Calculated properties

orthorhombic HfMo9Ti2 in Immm was studied in r2SCAN+SOC, where its volume per atom equals 16.0 Å³ per atom.

monoclinic Br10HfI2Ti3 in Cm was studied in r2SCAN+D3(BJ) (remark: doubtful), where its avg. distance from Ti to its 7 NNs equals 2.684 angstrom and its avg. distance from Hf to its 7 NNs equals 2.734 angstrom.

Within HSE03, a (11-20)-oriented trigonal NiP2Si surface in P3m1 (3.4-Å-thick slab) is found to have an E_vac − EF of 5.37 eV.

A Sn atom occupying a P lattice site (Sn_{P}) in tetragonal Cd2GeP4Si in I-4 (1 of 20 replaced) was studied in r2SCAN, where its a equals 5.760 angstrom, its unit-cell edge length c equals 10.73 angstrom, its average distance from the impurity site to the 4 nearest atoms equals 2.665 angstrom and its ΔV/V (per-atom volumes) equals 1.901 %.

Within rVV10, an atomically thin sheet of monoclinic SSe3Sn3 in P21/m (1-layer) is found to have an electron affinity of 4.84 eV.

a (101)-oriented tetragonal Ag4CuLa5 surface in P4/mmm (7.2-Å-thick slab) was studied in HSE06 (remark: doubtful: it includes the strain energy of another functional's geometry), where its surface energy per unit area equals 0.91 J/m2.

a (10-10)-oriented hexagonal Ru3V surface in P63/mmc (14.0-Å-thick slab) was studied in r2SCAN, where its mean NN distance equals 2.581 angstrom, its vertical distance between the film's topmost and bottommost nuclei equals 12.28 angstrom and its shortest interatomic contact equals 2.531 angstrom.

A neutral C monovacancy (V_{C}) in hexagonal C2SeSnTi4 in P-6m2 (32-atom host supercell) was studied in HISS, where its N(E) within ~0.4 eV of EF equals 0.393 states/eV per atom.

a (10-11)-oriented trigonal CeO6Ti2 surface in P-31m (13.0-Å-thick slab) was studied in r2SCAN, where its E_vac − E_VBM equals 7.32 eV.

Within BEEF-vdW, Hf substituting for Ti in ScTiIr in P31m (1 in 9) is found to have a N(E) within ~0.4 eV of EF of 1.070 states/eV per atom.

A Pt atom occupying a Fe lattice site (Pt_{Fe}) in B2 AlFe (x_Pt = 6.25%) was studied in PBEsol, where its N(E) within ~0.4 eV of EF equals 1.062 states/eV per atom, its spin polarisation near the Fermi level equals -55.34 %, its net spin magnetisation per cell equals 9.41 Bohr magnetons and its largest on-site spin moment equals 0.828 Bohr magnetons.

Within PBEsol, the (110) surface of WMoGe4 in P4/mmm (11.7 Å film) is found to have a N(E) within ~0.2 eV of EF of 0.627 states/eV per atom.

Within HSE06, a Hg atom occupying an Au lattice site (Hg_{Au}) in rhombohedral AuBi6Pd3Sb2 in R-3 (1 of 4 replaced) is found to have a N(E) within ~0.4 eV of EF of 0.381 states/eV per atom.

Within PBEsol, a (100)-oriented tetragonal Ir4Ru surface in I4/m (6.0-Å-thick slab) is found to have a surface energy per unit area of 3.77 J/m2.

a (101)-oriented tetragonal Al5Pt4Rh surface in P4/m (8.5-Å-thick slab) was studied in LDA (remark: doubtful: it includes the strain energy of another functional's geometry), where its surface energy per unit area equals 2.00 J/m2.

The (010) surface of CaPtSi in Pnma (4.3 Å film) was studied in r2SCAN+SOC (remark: doubtful: it includes the strain energy of another functional's geometry), where its surface energy per unit area equals 0.93 J/m2.

Within r2SCAN, monoclinic CGe5Si6 in Pm is found to have an a of 6.559 angstrom, a b lattice parameter of 3.791 angstrom and a unit-cell edge length c of 9.265 angstrom.

A neutral Cu-on-Sb antisite in AgCuSbS4 in Imma (28-atom cell) was studied in PBEsol, where its N(E) within ~0.4 eV of EF equals 0.526 states/eV per atom.

A neutral Zn-on-Bi antisite in Sc6ZnBi2 in P-62m (27-atom cell) was studied in r2SCAN+SOC, where its N(E) within ~0.4 eV of EF equals 1.243 states/eV per atom.

A neutral Si monovacancy (V_{Si}) in cubic Co3Si in Pm-3m (32-atom host supercell) was studied in PBEsol+DMFT, where its max. long-lived d moment (PM state) equals 0.684 Bohr magnetons and its largest unscreened (instantaneous) d-shell local moment equals 1.558 Bohr magnetons.

Within HSE06, a (010)-oriented orthorhombic C5Ta2Ti3 surface in Immm (4.4-Å-thick slab) (remark: doubtful) is found to have an E_vac − EF of 3.37 eV.

a (110)-oriented orthorhombic BaS3V surface in C2221 (5.7-Å-thick slab) was studied in r2SCAN, where its largest on-site spin moment equals 0.959 Bohr magnetons.

Within HSE06, a Na atom occupying a Si lattice site (Na_{Si}) in Mn5Si3-type Si3Y5 (x_Na = 8.33%) is found to have a N(E) within ~0.4 eV of EF of 0.528 states/eV per atom.

Within MACE-MPA-0 (machine-learned potential), Y2Cu2GeSn in P3m1 is found to have a formation energy from the elements of -0.64 eV/atom.